DFT results

PBEsol ΔSCF on r2SCAN+rVV10 geometries predicts that a P atom (bonded to 3 H, and to Rh of the surface) of intact adsorbed PH3 on clean Rh(111) (at a coverage of 1.01/nm²) (remark: not checked against measurements; at best metastable, as a reacted form is lower) has a shift in P 2p3/2 core ionisation energy (binding energy plus adsorbate-free surface work function) relative to phosphorus attached to 3 H in PH3 gas of -1.16 eV.
r2SCAN ΔSCF on r2SCAN+rVV10 geometries predicts that a P atom (bonded to 3 H, and to Zn of the surface) of intact adsorbed PH3 on bare amorphous InGaZnO4 substrate (at a coverage of 0.86/nm²) (remark: not checked against measurements; one small patch, and a learned potential made the glass) has a P 2p3/2 CLS relative to P coordinated to 3 H in an isolated PH3 molecule of 0.91 eV, an initial-state contribution to the phosphorus 2p3/2 chemical shift from phosphorus with 3 bonded hydrogen neighbours in PH3 vapour of 2.57 eV and a screening term in ΔEB(P 2p3/2) relative to P bound to 3 H in PH3(g) of -1.66 eV.
r2SCAN ΔSCF on r2SCAN+rVV10 geometries predicts that a P atom (bonded to 4 Mo of the surface) of reacted PCl3 (split into P (on Mo) and 3 × Cl (on Mo)) on clean Mo(110) (at a coverage of 0.89/nm²) (remark: not checked against measurements; other products may be lower) has a shift in P 2p3/2 core ionisation energy (binding energy plus adsorbate-free surface work function) relative to phosphorus attached to 3 Cl in PCl3 gas of -7.29 eV, an initial-state P 2p3/2 binding energy shift (vs. P bound to 3 Cl in gaseous PCl3, work function of the adsorbate-free surface added) of -3.51 eV and a core-hole screening part of ΔEB(P 2p3/2) relative to P coordinated by 3 Cl in PCl3(g), with the adsorbate-free work function Φ added of -3.78 eV.
PBEsol ΔSCF on r2SCAN+rVV10 geometries gives a P atom (bonded to 2 Ru and 2 Al of the surface) of reacted PCl3 (split into P (on Al and Ru) and 3 × Cl (on Al and Ru)) on clean RuAl(110) surface (at a coverage of 1.00/nm²) (remark: not checked against measurements; other products may be lower) a shift in P 2p3/2 core ionisation energy (binding energy plus adsorbate-free surface work function) relative to phosphorus attached to 3 Cl in PCl3 gas of -6.21 eV.
HSE06 ΔSCF on r2SCAN+rVV10 geometries gives a P atom (bonded to 3 O and C) of intact adsorbed BuPO3H2 on dried a-SiO2 with strained, exposed Si atoms and 1.4 free OH groups per nm² (at a coverage of 0.69/nm²) (remark: not checked against measurements; one small patch, and a learned potential made the glass; the surface is metastable, as it has a lower form; at best metastable, as a reacted form is lower) a core-level P 2p3/2 binding-energy shift (relative to P bonded to 3 O and C in gaseous BuPO3H2) of 1.38 eV.
RPBE ΔSCF on r2SCAN+rVV10 geometries gives a P atom (bonded to 3 H, and to Cu of the surface) of intact adsorbed PH3 on bare Cu(111) (coverage 1.14 per nm²) (remark: not checked against measurements) a shift in P 2p3/2 core ionisation energy (binding energy plus adsorbate-free surface work function) relative to phosphorus attached to 3 H in PH3 gas of -1.45 eV.
HSE06 ΔSCF on r2SCAN+rVV10 geometries gives a P atom (in Cl2P; bonded to 2 Cl, and to O of the surface) of reacted PCl3 (split into Cl2P (on O) and HCl (with H from the slab, with no bond to the surface)) on hydroxylated α-Al2O3(0001) slab carrying 15.3 bridging OH groups per square nanometer of surface (at a coverage of 0.73/nm²) (remark: not checked against measurements; other products may be lower) a P 2p3/2 CLS relative to P coordinated to 3 Cl in an isolated PCl3 molecule of -2.65 eV.
HSE06 ΔSCF on r2SCAN+rVV10 geometries predicts that a P atom (bonded to 3 H, and to Si of the surface) of intact adsorbed PH3 on bare β-Si3N4(0001) (coverage 0.67 per nm²) (remark: not checked against measurements; the surface is metastable, as it has a lower form; at best metastable, as a reacted form is lower) has a P 2p3/2 CLS relative to P coordinated to 3 H in an isolated PH3 molecule of 0.60 eV.